* AlGaInO6Sc (#146), +3% biaxial strain in the (0001) plane: MACE-MPA-0 (machine-learned potential) strain energy 21.86 meV atom⁻¹, mean in-plane normal stress in the tension-positive convention 10.37 GPa
* cubic strontium fluoride (#225), +2% biaxial strain in the (110) plane: PBE+D3(BJ)+SOC strain energy 5.261 meV atom⁻¹, mean in-plane normal stress in the tension-positive convention 2.514 GPa
* BaHfO6SrTi (#129), -2.25% biaxial strain in the (001) plane, other dimensions held: PBE strain energy 18.19 meV atom⁻¹, mean in-plane normal stress in the tension-positive convention -10.10 GPa
* TiO2(B) (C2/m), -3% uniaxial strain along [010], other dimensions held: Buckingham (force field) strain energy 13.14 meV atom⁻¹, uniaxial stress (+ tensile, − compressive) -12.31 GPa
* HgGaSn2O6 (R3), +2% biaxial strain in the (0001) plane: CHGNet 0.3.0 (machine-learned potential) strain energy 6.580 meV atom⁻¹, mean in-plane normal stress in the tension-positive convention 4.099 GPa
* magnesium tin nitride (MgSnN2) (#160), +3% uniaxial strain along [0001]: revPBE+D3(BJ) strain energy 8.053 meV atom⁻¹, uniaxial stress (+ tensile, − compressive) 6.255 GPa
* HfO2 (P42/nmc), -3.6% biaxial strain in the (100) plane, other dimensions held: PET-MAD-S 1.6 (machine-learned potential) strain energy 41.64 meV atom⁻¹, mean in-plane normal stress in the tension-positive convention -18.41 GPa
* CdSe3Te4Zn6 (#160), +3% biaxial strain in the (0001) plane, other dimensions held: PET-MAD-S 1.6 (machine-learned potential) strain energy 16.40 meV atom⁻¹, mean in-plane normal stress in the tension-positive convention 3.053 GPa
* N2NbZr (#123), +1.2% biaxial strain in the (001) plane: PW91 (remark: doubtful) strain energy 5.897 meV atom⁻¹
* ScInAl2N4 (I-4), -2.4% uniaxial strain along [001]: PET-OMAD-S (machine-learned potential) strain energy 2.153 meV atom⁻¹, uniaxial stress (+ tensile, − compressive) -2.249 GPa
* Al4CoLa (#51), -2.4% uniaxial strain along [001], other dimensions held: CHGNet 0.3.0 (machine-learned potential) strain energy 2.420 meV atom⁻¹, uniaxial stress (+ tensile, − compressive) -1.866 GPa
* ScCu2InO4 (C2/m), -1.5% biaxial strain in the (010) plane: SevenNet-l3i5 (machine-learned potential) strain energy 5.192 meV atom⁻¹, mean in-plane normal stress in the tension-positive convention -4.098 GPa
* Hf2S6Ti (#164), +1.6% biaxial strain in the (0001) plane: PBE+D3(BJ) strain energy 5.081 meV atom⁻¹, mean in-plane normal stress in the tension-positive convention 2.573 GPa
* Hf2Si8TiW (#21), +2.25% shear strain between [001] and [100]: PET-OMAD-S (machine-learned potential) strain energy 2.232 meV atom⁻¹, shear component of the stress tensor 2.207 GPa
* KSbSe2 (P2/c), +3% uniaxial strain along [001]: PET-OMat-S (machine-learned potential) strain energy 3.118 meV atom⁻¹, uniaxial stress (+ tensile, − compressive) 0.929 GPa
* MgSe2Sr (#166), +1.5% biaxial strain in the (0001) plane, other dimensions held: PBEsol+D3 strain energy 4.452 meV atom⁻¹, mean in-plane normal stress in the tension-positive convention 1.815 GPa